Relaxed structures from a DFT study of Sb at the Σ9 (221)[1-10] symmetric tilt grain boundary in bcc Mo

They can include metastable forms and reference structures, such as a clean host or a free molecule. Learned potentials proposed many of the starting structures, and made any amorphous part.

A periodic cell (Mo143Sb), relaxed in r2SCAN with the first 21 atoms held:
144
Lattice="6.6838 6.6838 0 -6.6838 6.6838 0 0 0 25.7116" pbc="T T T"
Mo -2.228 5.874 0.525
Mo 2.228 5.874 0.525
Mo 0 12.558 0.525
Mo 0 4.36 0.55
Mo -2.228 11.044 0.55
Mo 2.228 11.044 0.55
Mo -2.228 2.847 0.97
Mo 2.228 2.847 0.97
Mo 0 9.531 0.97
Mo 0 1.44 1.784
Mo -2.228 8.124 1.784
Mo 2.228 8.124 1.784
Mo -2.228 5.255 23.908
Mo 2.228 5.255 23.908
Mo 0 11.939 23.908
Mo -4.456 6.87 24.622
Mo 0 6.87 24.622
Mo 4.456 6.87 24.622
Mo 0 1.664 24.924
Mo -2.228 8.348 24.924
Mo 2.228 8.348 24.924
Mo -4.455 6.613 2.276
Mo 0 6.614 2.273
Mo 4.455 6.614 2.272
Mo -2.227 5.05 2.834
Mo 2.228 5.051 2.835
Mo -0.001 11.734 2.834
Mo 0.001 3.603 3.245
Mo -2.228 10.287 3.245
Mo 2.228 10.287 3.245
Mo -4.456 8.807 3.799
Mo -0.001 8.807 3.798
Mo 4.458 8.807 3.798
Mo 0 0.654 4.36
Mo -2.228 7.338 4.361
Mo 2.226 7.338 4.359
Mo -4.456 5.836 4.864
Mo 0 5.836 4.868
Mo 4.456 5.836 4.868
Mo -2.229 4.345 5.384
Mo 2.228 4.347 5.383
Mo -0.001 11.03 5.384
Mo 0.002 2.863 5.91
Mo -2.23 9.547 5.91
Mo 2.228 9.545 5.907
Mo -4.456 8.065 6.433
Mo -0.002 8.063 6.429
Mo 4.456 8.063 6.428
Mo -2.23 6.575 6.963
Mo 2.228 6.573 6.964
Mo 0.002 13.259 6.963
Mo -4.455 5.088 7.496
Mo 0.004 5.09 7.489
Mo 4.453 5.091 7.489
Mo -2.223 3.599 7.994
Mo 2.228 3.601 8.006
Mo -0.005 10.282 7.994
Mo -0.001 2.124 8.526
Mo -2.228 8.809 8.527
Mo 2.228 8.806 8.513
Mo -4.456 7.32 9.062
Mo -0.004 7.311 9.058
Mo 4.461 7.311 9.059
Mo -2.219 5.83 9.573
Mo 2.228 5.841 9.585
Mo -0.009 12.513 9.574
Mo 0 4.364 10.14
Mo -2.23 11.046 10.142
Mo 2.228 11.041 10.085
Mo -2.233 2.869 10.614
Mo 2.227 2.884 10.632
Mo 0.004 9.553 10.614
Mo 2.228 8.11 11.028
Mo -0.004 1.455 11.052
Mo -2.223 8.138 11.051
Mo -0.011 6.517 11.736
Mo 4.467 6.517 11.738
Mo -4.455 6.553 11.661
Mo -2.217 5.045 12.058
Mo 2.228 5.055 12.073
Mo -0.01 11.73 12.056
Mo 0.032 0.791 13.374
Mo -2.169 2.259 13.394
Mo 2.228 2.315 13.403
Mo -2.26 7.472 13.376
Mo 2.228 7.497 13.385
Mo -0.061 8.941 13.393
Sb 2.227 10.612 13.599
Mo 0.026 3.813 13.851
Mo -2.255 10.499 13.852
Mo 2.227 5.231 14.646
Mo -2.166 5.232 14.704
Mo -0.063 11.917 14.701
Mo -0.007 6.74 15.139
Mo 4.463 6.741 15.14
Mo -4.457 6.749 15.167
Mo 0.011 1.619 15.698
Mo -2.24 8.302 15.698
Mo 2.227 8.303 15.723
Mo -2.221 3.057 16.148
Mo 2.227 3.067 16.128
Mo -0.008 9.74 16.146
Mo -4.458 4.55 16.674
Mo 0.021 4.55 16.682
Mo 4.434 4.551 16.682
Mo -2.216 6.017 17.245
Mo 2.227 6.035 17.219
Mo -0.014 12.702 17.244
Mo -4.457 7.522 17.738
Mo -0.01 7.522 17.746
Mo 4.463 7.522 17.746
Mo -0.004 2.331 18.255
Mo -2.227 9.015 18.255
Mo 2.226 9.011 18.269
Mo -2.224 3.816 18.792
Mo 2.228 3.809 18.796
Mo -0.005 10.5 18.792
Mo -4.457 5.298 19.299
Mo 0.008 5.301 19.307
Mo 4.446 5.301 19.307
Mo 0.001 0.109 19.843
Mo -2.231 6.793 19.842
Mo 2.227 6.793 19.842
Mo -4.456 8.276 20.362
Mo -0.002 8.276 20.367
Mo 4.458 8.276 20.367
Mo -0.003 3.087 20.882
Mo -2.227 9.771 20.882
Mo 2.227 9.772 20.88
Mo -2.23 4.564 21.392
Mo 2.227 4.561 21.399
Mo 0.001 11.248 21.393
Mo -4.457 6.064 21.947
Mo -0.001 6.065 21.944
Mo 4.455 6.065 21.944
Mo 0 0.858 22.451
Mo -2.231 7.542 22.451
Mo 2.227 7.542 22.451
Mo -2.23 2.34 23.019
Mo 2.227 2.341 23.018
Mo 0 9.024 23.02
Mo -0.002 3.825 23.501
Mo -2.228 10.509 23.5
Mo 2.228 10.509 23.497

A periodic cell (Mo143Sb), relaxed in r2SCAN with the first 21 atoms held:
144
Lattice="6.6838 6.6838 0 -6.6838 6.6838 0 0 0 25.7116" pbc="T T T"
Mo -2.228 5.874 0.525
Mo 2.228 5.874 0.525
Mo 0 12.558 0.525
Mo 0 4.36 0.55
Mo -2.228 11.044 0.55
Mo 2.228 11.044 0.55
Mo -2.228 2.847 0.97
Mo 2.228 2.847 0.97
Mo 0 9.531 0.97
Mo 0 1.44 1.784
Mo -2.228 8.124 1.784
Mo 2.228 8.124 1.784
Mo -2.228 5.255 23.908
Mo 2.228 5.255 23.908
Mo 0 11.939 23.908
Mo -4.456 6.87 24.622
Mo 0 6.87 24.622
Mo 4.456 6.87 24.622
Mo 0 1.664 24.924
Mo -2.228 8.348 24.924
Mo 2.228 8.348 24.924
Mo -4.455 6.613 2.267
Mo 0 6.616 2.269
Mo 4.454 6.614 2.268
Mo -2.228 5.052 2.835
Mo 2.228 5.052 2.835
Mo 0.001 11.734 2.835
Mo 0.001 3.607 3.243
Mo -2.227 10.289 3.24
Mo 2.228 10.288 3.241
Mo -4.457 8.811 3.797
Mo -0.001 8.808 3.796
Mo 4.458 8.811 3.797
Mo 0 0.66 4.347
Mo -2.231 7.339 4.356
Mo 2.229 7.339 4.356
Mo -4.458 5.84 4.869
Mo -0.001 5.837 4.865
Mo 4.458 5.84 4.867
Mo -2.232 4.346 5.379
Mo 2.231 4.347 5.38
Mo -0.001 11.03 5.38
Mo 0 2.865 5.912
Mo -2.232 9.546 5.907
Mo 2.231 9.546 5.907
Mo -4.462 8.067 6.426
Mo -0.001 8.061 6.423
Mo 4.46 8.067 6.426
Mo -2.231 6.574 6.966
Mo 2.231 6.573 6.966
Mo 0 13.26 6.965
Mo -4.455 5.09 7.494
Mo 0 5.087 7.482
Mo 4.457 5.091 7.495
Mo -2.236 3.607 8.011
Mo 2.235 3.607 8.011
Mo 0 10.278 7.975
Mo -0.001 2.14 8.527
Mo -2.24 8.8 8.507
Mo 2.239 8.8 8.506
Mo 0 7.277 9.04
Mo -4.461 7.33 9.057
Mo 4.46 7.331 9.057
Mo 0 12.558 9.525
Mo -2.231 5.837 9.582
Mo 2.229 5.836 9.582
Mo -2.215 11.047 10.123
Mo 2.212 11.046 10.123
Mo -0.001 4.359 10.166
Mo -0.001 9.446 10.52
Mo -2.246 2.901 10.631
Mo 2.244 2.9 10.631
Mo 0 1.515 11.047
Mo -2.235 8.125 11.041
Mo 2.237 8.126 11.041
Mo 0 6.5 11.747
Mo -4.42 6.604 11.712
Mo 4.419 6.605 11.712
Mo -2.256 5.04 12.096
Mo 2.255 5.04 12.096
Sb -0.001 11.572 12.111
Mo -0.001 0.778 13.345
Mo -2.218 2.313 13.419
Mo 2.216 2.313 13.418
Mo -2.212 7.468 13.381
Mo 2.21 7.467 13.381
Mo 0 8.971 13.407
Mo -0.001 3.812 13.829
Mo -2.296 10.481 13.937
Mo 2.295 10.48 13.938
Mo -2.211 5.222 14.674
Mo 2.211 5.223 14.674
Mo -0.001 11.906 14.735
Mo -4.435 6.744 15.132
Mo 4.434 6.745 15.132
Mo -0.001 6.751 15.15
Mo -0.001 1.615 15.673
Mo -2.229 8.306 15.705
Mo 2.227 8.306 15.706
Mo -2.216 3.056 16.128
Mo 2.214 3.057 16.128
Mo -0.001 9.743 16.153
Mo -4.453 4.548 16.681
Mo 0 4.538 16.683
Mo 4.452 4.548 16.682
Mo -2.228 6.019 17.24
Mo 2.224 6.019 17.239
Mo -0.002 12.719 17.253
Mo -4.458 7.522 17.741
Mo 0 7.519 17.749
Mo 4.456 7.522 17.742
Mo -0.002 2.328 18.263
Mo -2.232 9.015 18.264
Mo 2.229 9.016 18.265
Mo -2.229 3.815 18.79
Mo 2.228 3.814 18.789
Mo 0 10.498 18.795
Mo -4.458 5.303 19.312
Mo -0.001 5.299 19.311
Mo 4.455 5.302 19.312
Mo -0.001 0.108 19.847
Mo -2.231 6.793 19.846
Mo 2.229 6.792 19.846
Mo -4.455 8.277 20.369
Mo 0 8.276 20.368
Mo 4.455 8.277 20.368
Mo 0 3.087 20.877
Mo -2.229 9.771 20.881
Mo 2.227 9.771 20.881
Mo -2.228 4.563 21.399
Mo 2.226 4.563 21.4
Mo -0.001 11.248 21.401
Mo -4.456 6.064 21.944
Mo -0.001 6.064 21.943
Mo 4.454 6.063 21.944
Mo -0.001 0.86 22.454
Mo -2.229 7.542 22.454
Mo 2.227 7.543 22.453
Mo -2.228 2.341 23.017
Mo 2.227 2.341 23.018
Mo 0 9.023 23.018
Mo -0.001 3.825 23.502
Mo -2.229 10.509 23.5
Mo 2.228 10.509 23.5

A periodic cell (Mo143Sb), relaxed in r2SCAN with the first 21 atoms held:
144
Lattice="6.6838 6.6838 0 -6.6838 6.6838 0 0 0 25.7116" pbc="T T T"
Mo -2.228 5.874 0.525
Mo 2.228 5.874 0.525
Mo 0 12.558 0.525
Mo 0 4.36 0.55
Mo -2.228 11.044 0.55
Mo 2.228 11.044 0.55
Mo -2.228 2.847 0.97
Mo 2.228 2.847 0.97
Mo 0 9.531 0.97
Mo 0 1.44 1.784
Mo -2.228 8.124 1.784
Mo 2.228 8.124 1.784
Mo -2.228 5.255 23.908
Mo 2.228 5.255 23.908
Mo 0 11.939 23.908
Mo -4.456 6.87 24.622
Mo 0 6.87 24.622
Mo 4.456 6.87 24.622
Mo 0 1.664 24.924
Mo -2.228 8.348 24.924
Mo 2.228 8.348 24.924
Mo -4.455 6.604 2.26
Mo 0 6.602 2.272
Mo 4.457 6.604 2.273
Mo -2.23 5.037 2.84
Mo 2.228 5.032 2.833
Mo 0.002 11.72 2.84
Mo -0.003 3.586 3.247
Mo -2.226 10.27 3.246
Mo 2.228 10.271 3.248
Mo -4.455 8.783 3.803
Mo -0.002 8.785 3.799
Mo 4.459 8.785 3.799
Mo 0.004 0.627 4.364
Mo -2.232 7.311 4.364
Mo 2.228 7.31 4.363
Mo -4.455 5.806 4.879
Mo 0.005 5.808 4.874
Mo 4.45 5.808 4.874
Mo -2.226 4.314 5.38
Mo 2.227 4.304 5.378
Mo -0.003 10.997 5.379
Mo -0.005 2.828 5.924
Mo -2.223 9.512 5.923
Mo 2.228 9.51 5.905
Mo -4.456 8.023 6.434
Mo -0.006 8.023 6.429
Mo 4.462 8.024 6.43
Mo -2.222 6.529 6.965
Mo 2.228 6.535 6.982
Mo -0.006 13.212 6.965
Mo -4.455 5.042 7.5
Mo 0.016 5.047 7.49
Mo 4.443 5.048 7.49
Mo -2.229 3.545 8.012
Mo 2.229 3.551 8.014
Mo 0.001 10.227 8.01
Mo 0.025 2.074 8.51
Mo 2.228 8.743 8.496
Mo -2.25 8.758 8.51
Mo -0.012 7.24 9.073
Mo 4.468 7.24 9.074
Mo -4.455 7.256 9.069
Mo -2.187 5.804 9.565
Mo 2.229 5.793 9.61
Mo -0.04 12.488 9.565
Mo 0.036 4.291 10.152
Mo -2.262 10.973 10.153
Sb 2.229 10.988 10.331
Mo -2.141 2.752 10.586
Mo -0.085 9.435 10.588
Mo 2.228 2.817 10.65
Mo 0.022 1.384 11.01
Mo -2.249 8.068 11.01
Mo 2.229 8.09 11.03
Mo -0.028 6.442 11.85
Mo 4.486 6.445 11.845
Mo -2.201 4.934 12.058
Mo 2.23 5.026 12.091
Mo -0.025 11.616 12.058
Mo -4.454 6.347 12.338
Mo 0.002 0.885 13.361
Mo -2.243 2.363 13.438
Mo 2.229 2.428 13.446
Mo 2.23 7.531 13.378
Mo -2.229 7.57 13.362
Mo 0.016 9.046 13.438
Mo -0.001 3.9 13.821
Mo -2.229 10.583 13.822
Mo 2.228 10.571 13.973
Mo -2.225 5.318 14.621
Mo -0.005 12.002 14.62
Mo 2.227 5.304 14.656
Mo -0.001 6.792 15.145
Mo 4.457 6.792 15.145
Mo -4.457 6.824 15.164
Mo -0.002 1.673 15.7
Mo 2.226 8.345 15.711
Mo -2.228 8.356 15.702
Mo -2.216 3.122 16.113
Mo 2.228 3.128 16.117
Mo -0.014 9.807 16.113
Mo -4.456 4.601 16.658
Mo -0.004 4.603 16.674
Mo 4.457 4.602 16.673
Mo -2.231 6.071 17.232
Mo 2.227 6.072 17.236
Mo 0 12.755 17.232
Mo -4.457 7.571 17.747
Mo -0.003 7.57 17.744
Mo 4.457 7.57 17.743
Mo -0.001 2.376 18.259
Mo -2.231 9.06 18.259
Mo 2.227 9.059 18.255
Mo -2.232 3.857 18.784
Mo 2.227 3.86 18.785
Mo 0.003 10.54 18.783
Mo -4.458 5.337 19.306
Mo -0.002 5.337 19.306
Mo 4.455 5.337 19.305
Mo -0.002 0.141 19.84
Mo -2.228 6.826 19.84
Mo 2.227 6.828 19.841
Mo -4.456 8.306 20.364
Mo -0.001 8.306 20.363
Mo 4.456 8.306 20.363
Mo -0.001 3.113 20.877
Mo -2.228 9.798 20.877
Mo 2.227 9.796 20.879
Mo -2.229 4.585 21.394
Mo 2.227 4.587 21.393
Mo -0.001 11.27 21.394
Mo -4.457 6.082 21.941
Mo -0.001 6.083 21.941
Mo 4.455 6.083 21.941
Mo -0.001 0.874 22.452
Mo -2.229 7.557 22.452
Mo 2.227 7.557 22.452
Mo -2.228 2.351 23.015
Mo 2.228 2.353 23.015
Mo -0.001 9.036 23.015
Mo -0.001 3.833 23.497
Mo -2.229 10.517 23.498
Mo 2.226 10.517 23.497

A periodic cell (Mo143Sb), relaxed in r2SCAN with the first 21 atoms held:
144
Lattice="6.6838 6.6838 0 -6.6838 6.6838 0 0 0 25.7116" pbc="T T T"
Mo -2.228 5.874 0.525
Mo 2.228 5.874 0.525
Mo 0 12.558 0.525
Mo 0 4.36 0.55
Mo -2.228 11.044 0.55
Mo 2.228 11.044 0.55
Mo -2.228 2.847 0.97
Mo 2.228 2.847 0.97
Mo 0 9.531 0.97
Mo 0 1.44 1.784
Mo -2.228 8.124 1.784
Mo 2.228 8.124 1.784
Mo -2.228 5.255 23.908
Mo 2.228 5.255 23.908
Mo 0 11.939 23.908
Mo -4.456 6.87 24.622
Mo 0 6.87 24.622
Mo 4.456 6.87 24.622
Mo 0 1.664 24.924
Mo -2.228 8.348 24.924
Mo 2.228 8.348 24.924
Mo -4.457 6.628 2.272
Mo -0.002 6.629 2.273
Mo 4.455 6.63 2.272
Mo -2.23 5.069 2.84
Mo 2.228 5.071 2.84
Mo 0 11.754 2.84
Mo 0 3.622 3.238
Mo -2.229 10.306 3.24
Mo 2.229 10.306 3.241
Mo -4.458 8.833 3.798
Mo 0 8.833 3.799
Mo 4.457 8.832 3.798
Mo -0.001 0.687 4.356
Mo -2.228 7.37 4.356
Mo 2.225 7.37 4.356
Mo -4.456 5.87 4.868
Mo -0.001 5.869 4.866
Mo 4.456 5.87 4.867
Mo -2.226 4.383 5.378
Mo 2.224 4.382 5.378
Mo -0.001 11.065 5.375
Mo -0.001 2.906 5.913
Mo -2.23 9.588 5.907
Mo 2.228 9.588 5.906
Mo -4.455 8.112 6.428
Mo -0.002 8.108 6.431
Mo 4.451 8.112 6.428
Mo -2.229 6.623 6.956
Mo 2.227 6.623 6.955
Mo -0.001 13.31 6.955
Mo -4.459 5.142 7.48
Mo 0 5.138 7.483
Mo 4.459 5.143 7.48
Mo -2.232 3.658 8.003
Mo 2.231 3.658 8.002
Mo -0.002 10.343 7.996
Mo -0.001 2.181 8.524
Mo -2.232 8.868 8.531
Mo 2.23 8.867 8.531
Mo -4.453 7.378 9.051
Mo -0.001 7.38 9.052
Mo 4.45 7.378 9.052
Mo 0 12.593 9.55
Mo -2.223 5.881 9.558
Mo 2.223 5.88 9.558
Mo -0.002 4.407 10.122
Mo -2.224 11.105 10.112
Mo 2.221 11.106 10.11
Mo -0.001 9.626 10.638
Mo -2.216 2.935 10.652
Mo 2.211 2.935 10.652
Mo -0.001 1.519 11.103
Mo -2.217 8.19 11.075
Mo 2.216 8.191 11.075
Mo -4.423 6.64 11.668
Mo -0.001 6.613 11.685
Mo 4.42 6.639 11.67
Mo -0.001 11.812 12.045
Mo -2.221 5.118 12.076
Mo 2.216 5.118 12.078
Mo -2.298 10.42 12.856
Mo 2.296 10.421 12.859
Mo -0.001 0.745 13.434
Mo -2.201 2.278 13.373
Mo 2.202 2.275 13.372
Mo -2.209 7.43 13.419
Mo 2.207 7.433 13.418
Mo -0.002 8.96 13.376
Mo 0.001 3.805 13.782
Mo -2.249 5.136 14.663
Mo 2.255 5.137 14.662
Sb 0.003 11.631 14.681
Mo -4.439 6.713 15.106
Mo 0.002 6.665 15.104
Mo 4.442 6.712 15.105
Mo 0 1.611 15.725
Mo -2.249 8.258 15.729
Mo 2.249 8.258 15.728
Mo -2.241 3.028 16.132
Mo 2.243 3.028 16.131
Mo 0.001 9.56 16.281
Mo 0.002 4.498 16.65
Mo -4.466 4.499 16.665
Mo 4.469 4.5 16.664
Mo -2.227 5.982 17.215
Mo 2.228 5.982 17.215
Mo -0.001 12.698 17.282
Mo -4.463 7.487 17.74
Mo 4.463 7.486 17.74
Mo 0.001 7.431 17.77
Mo 0.001 2.301 18.256
Mo -2.244 8.959 18.284
Mo 2.244 8.96 18.284
Mo -2.233 3.774 18.779
Mo 2.236 3.774 18.779
Mo 0.001 10.447 18.818
Mo -4.45 5.261 19.297
Mo 0.001 5.255 19.308
Mo 4.449 5.26 19.297
Mo 0 0.068 19.835
Mo -2.232 6.752 19.839
Mo 2.232 6.753 19.839
Mo -4.462 8.243 20.367
Mo 0.001 8.239 20.373
Mo 4.464 8.243 20.366
Mo 0 3.057 20.873
Mo -2.231 9.74 20.88
Mo 2.231 9.741 20.879
Mo -2.232 4.536 21.395
Mo 2.232 4.536 21.396
Mo 0 11.222 21.393
Mo -4.458 6.043 21.943
Mo 0 6.04 21.945
Mo 4.458 6.043 21.942
Mo -2.229 7.523 22.449
Mo 2.23 7.523 22.448
Mo 0 0.843 22.455
Mo -2.227 2.327 23.016
Mo 2.226 2.328 23.017
Mo 0.001 9.009 23.019
Mo -0.002 3.819 23.499
Mo -2.227 10.499 23.501
Mo 2.226 10.499 23.502

A periodic cell (Mo143Sb), relaxed in r2SCAN with the first 21 atoms held:
144
Lattice="6.6838 6.6838 0 -6.6838 6.6838 0 0 0 25.7116" pbc="T T T"
Mo -2.228 5.874 0.525
Mo 2.228 5.874 0.525
Mo 0 12.558 0.525
Mo 0 4.36 0.55
Mo -2.228 11.044 0.55
Mo 2.228 11.044 0.55
Mo -2.228 2.847 0.97
Mo 2.228 2.847 0.97
Mo 0 9.531 0.97
Mo 0 1.44 1.784
Mo -2.228 8.124 1.784
Mo 2.228 8.124 1.784
Mo -2.228 5.255 23.908
Mo 2.228 5.255 23.908
Mo 0 11.939 23.908
Mo -4.456 6.87 24.622
Mo 0 6.87 24.622
Mo 4.456 6.87 24.622
Mo 0 1.664 24.924
Mo -2.228 8.348 24.924
Mo 2.228 8.348 24.924
Mo -4.456 6.611 2.276
Mo 0 6.615 2.275
Mo 4.457 6.613 2.276
Mo -2.229 5.047 2.833
Mo 2.228 5.051 2.834
Mo 0.002 11.731 2.834
Mo 0.001 3.603 3.249
Mo -2.227 10.286 3.248
Mo 2.228 10.284 3.248
Mo -4.455 8.807 3.794
Mo 0.001 8.805 3.801
Mo 4.457 8.805 3.801
Mo 0 0.652 4.364
Mo -2.228 7.336 4.364
Mo 2.228 7.334 4.362
Mo -4.456 5.834 4.872
Mo -0.002 5.831 4.868
Mo 4.458 5.832 4.868
Mo -2.229 4.341 5.384
Mo 2.228 4.342 5.386
Mo 0.001 11.024 5.385
Mo 0.003 2.857 5.914
Mo -2.231 9.541 5.914
Mo 2.229 9.542 5.917
Mo -4.456 8.059 6.43
Mo 0.007 8.062 6.434
Mo 4.448 8.062 6.435
Mo -2.224 6.568 6.964
Mo 2.228 6.563 6.965
Mo -0.003 13.252 6.963
Mo -4.455 5.079 7.492
Mo -0.003 5.09 7.494
Mo 4.461 5.09 7.493
Mo -2.222 3.592 8.006
Mo 2.228 3.599 8.008
Mo -0.005 10.276 8.006
Mo -0.011 2.124 8.511
Mo -2.217 8.808 8.512
Mo 2.229 8.804 8.537
Mo -4.455 7.326 9.044
Mo 0.011 7.306 9.07
Mo 4.445 7.305 9.07
Mo -2.225 5.828 9.567
Mo 2.228 5.82 9.585
Mo -0.001 12.512 9.567
Mo 0.01 4.342 10.146
Mo -2.238 11.025 10.144
Mo 2.229 11.021 10.117
Mo -2.228 2.864 10.641
Mo 2.228 2.867 10.624
Mo 0 9.549 10.639
Mo -0.038 1.462 11.01
Mo -2.189 8.146 11.011
Mo 2.23 8.131 11.061
Mo 0.013 6.483 11.749
Mo 4.446 6.48 11.749
Sb -4.455 6.557 11.865
Mo -2.162 5.02 12.09
Mo 2.229 5.03 12.069
Mo -0.061 11.704 12.09
Mo -0.009 0.785 13.376
Mo -2.223 2.302 13.416
Mo 2.227 2.348 13.438
Mo -2.219 7.468 13.377
Mo 2.229 7.457 13.381
Mo -0.007 8.984 13.415
Mo -0.011 3.832 13.812
Mo -2.222 10.515 13.81
Mo 2.226 10.464 13.912
Mo -2.253 5.213 14.689
Mo 2.226 5.228 14.658
Mo 0.021 11.896 14.688
Mo -0.008 6.734 15.133
Mo 4.464 6.735 15.134
Mo -4.457 6.766 15.19
Mo -0.008 1.616 15.703
Mo -2.222 8.301 15.704
Mo 2.226 8.313 15.689
Mo -2.218 3.058 16.127
Mo 2.227 3.075 16.105
Mo -0.013 9.741 16.127
Mo -4.457 4.545 16.692
Mo -0.001 4.55 16.669
Mo 4.454 4.55 16.669
Mo -2.223 6.02 17.244
Mo 2.227 6.021 17.23
Mo -0.009 12.704 17.243
Mo -4.457 7.521 17.736
Mo 0.002 7.521 17.74
Mo 4.451 7.521 17.74
Mo 0.003 2.334 18.255
Mo -2.234 9.018 18.255
Mo 2.226 9.014 18.253
Mo -2.228 3.816 18.789
Mo 2.227 3.818 18.782
Mo -0.003 10.5 18.789
Mo -4.457 5.3 19.31
Mo 0 5.302 19.307
Mo 4.453 5.301 19.307
Mo -0.002 0.112 19.841
Mo -2.228 6.797 19.841
Mo 2.227 6.795 19.841
Mo -4.456 8.277 20.368
Mo -0.001 8.277 20.361
Mo 4.455 8.278 20.361
Mo 0 3.089 20.879
Mo -2.231 9.772 20.879
Mo 2.228 9.771 20.88
Mo -2.229 4.564 21.397
Mo 2.228 4.566 21.395
Mo -0.002 11.247 21.397
Mo -4.457 6.065 21.942
Mo -0.001 6.066 21.941
Mo 4.455 6.065 21.942
Mo -0.003 0.859 22.453
Mo -2.228 7.542 22.453
Mo 2.227 7.543 22.451
Mo -2.228 2.341 23.018
Mo 2.227 2.341 23.017
Mo 0 9.024 23.018
Mo 0 3.826 23.499
Mo -2.229 10.51 23.499
Mo 2.225 10.51 23.5

A periodic cell (Mo143Sb), relaxed in r2SCAN with the first 21 atoms held:
144
Lattice="6.6838 6.6838 0 -6.6838 6.6838 0 0 0 25.7116" pbc="T T T"
Mo -2.228 5.874 0.525
Mo 2.228 5.874 0.525
Mo 0 12.558 0.525
Mo 0 4.36 0.55
Mo -2.228 11.044 0.55
Mo 2.228 11.044 0.55
Mo -2.228 2.847 0.97
Mo 2.228 2.847 0.97
Mo 0 9.531 0.97
Mo 0 1.44 1.784
Mo -2.228 8.124 1.784
Mo 2.228 8.124 1.784
Mo -2.228 5.255 23.908
Mo 2.228 5.255 23.908
Mo 0 11.939 23.908
Mo -4.456 6.87 24.622
Mo 0 6.87 24.622
Mo 4.456 6.87 24.622
Mo 0 1.664 24.924
Mo -2.228 8.348 24.924
Mo 2.228 8.348 24.924
Mo -4.455 6.611 2.273
Mo 0.001 6.611 2.273
Mo 4.457 6.61 2.274
Mo -2.227 5.047 2.834
Mo 2.228 5.046 2.833
Mo 0.002 11.731 2.834
Mo 0 3.6 3.246
Mo -2.226 10.283 3.245
Mo 2.229 10.284 3.245
Mo -4.455 8.803 3.798
Mo 0 8.802 3.797
Mo 4.459 8.802 3.797
Mo 0.003 0.649 4.36
Mo -2.229 7.333 4.359
Mo 2.228 7.333 4.359
Mo -4.455 5.833 4.866
Mo 0 5.829 4.865
Mo 4.457 5.829 4.865
Mo -2.228 4.341 5.38
Mo 2.229 4.337 5.381
Mo 0.001 11.025 5.38
Mo 0 2.854 5.908
Mo -2.226 9.538 5.908
Mo 2.229 9.541 5.901
Mo -4.455 8.058 6.431
Mo -0.005 8.055 6.426
Mo 4.462 8.054 6.426
Mo -2.226 6.563 6.963
Mo 2.229 6.559 6.957
Mo 0.001 13.247 6.963
Mo -4.454 5.088 7.492
Mo 0.001 5.08 7.485
Mo 4.458 5.08 7.485
Mo -2.226 3.59 8.001
Mo 2.229 3.585 8.001
Mo 0.001 10.274 8.001
Mo 0.003 2.11 8.525
Mo -2.229 8.795 8.525
Mo 2.229 8.812 8.482
Mo -4.455 7.292 9.066
Mo -0.003 7.294 9.054
Mo 4.463 7.294 9.055
Mo -2.226 5.821 9.583
Mo 2.229 5.822 9.56
Mo 0.001 12.505 9.583
Mo 0.001 4.339 10.13
Mo -2.226 11.023 10.13
Mo 2.23 11.037 10.153
Mo 2.23 2.843 10.623
Mo -2.222 2.859 10.617
Mo -0.005 9.543 10.617
Mo 2.231 8.127 10.906
Mo 0.007 1.431 11.044
Mo -2.229 8.113 11.045
Mo -0.014 6.491 11.732
Mo 4.471 6.49 11.731
Mo -4.455 6.489 11.767
Mo -2.207 5.031 12.072
Mo 2.229 4.98 12.054
Mo -0.017 11.716 12.071
Sb 2.228 7.429 13.35
Mo -0.006 0.814 13.381
Mo 2.229 2.315 13.399
Mo -2.181 2.385 13.427
Mo -2.221 7.499 13.381
Mo -0.045 9.069 13.429
Mo -0.044 3.83 13.839
Mo -2.187 10.514 13.836
Mo 2.228 10.561 13.885
Mo 2.227 5.147 14.697
Mo -2.244 5.262 14.664
Mo 0.012 11.946 14.664
Mo 0.01 6.746 15.138
Mo 4.445 6.747 15.139
Mo -4.456 6.755 15.143
Mo 0.002 1.629 15.707
Mo -2.233 8.312 15.708
Mo 2.226 8.345 15.77
Mo -2.223 3.085 16.127
Mo 2.227 3.053 16.143
Mo -0.006 9.769 16.127
Mo -4.457 4.562 16.685
Mo -0.012 4.555 16.682
Mo 4.465 4.555 16.682
Mo -2.22 6.036 17.234
Mo -0.011 12.72 17.234
Mo 2.226 6.029 17.257
Mo 0 7.529 17.744
Mo 4.454 7.53 17.744
Mo -4.457 7.521 17.752
Mo -0.001 2.341 18.258
Mo -2.23 9.026 18.258
Mo 2.226 9.028 18.279
Mo -2.23 3.823 18.793
Mo 2.227 3.821 18.79
Mo -0.001 10.508 18.794
Mo -4.457 5.311 19.305
Mo -0.003 5.307 19.313
Mo 4.455 5.308 19.312
Mo -0.005 0.116 19.846
Mo -2.225 6.8 19.846
Mo 2.227 6.796 19.845
Mo -4.456 8.283 20.368
Mo -0.002 8.283 20.366
Mo 4.457 8.283 20.366
Mo -0.001 3.093 20.884
Mo -2.229 9.776 20.884
Mo 2.226 9.778 20.89
Mo -2.23 4.57 21.398
Mo 2.227 4.568 21.398
Mo 0.001 11.253 21.397
Mo -4.457 6.073 21.943
Mo 0 6.068 21.947
Mo 4.454 6.069 21.946
Mo -0.001 0.863 22.454
Mo -2.229 7.547 22.455
Mo 2.227 7.546 22.453
Mo -2.227 2.343 23.025
Mo 2.227 2.345 23.023
Mo -0.002 9.026 23.025
Mo -0.002 3.829 23.501
Mo -2.229 10.513 23.5
Mo 2.227 10.511 23.499
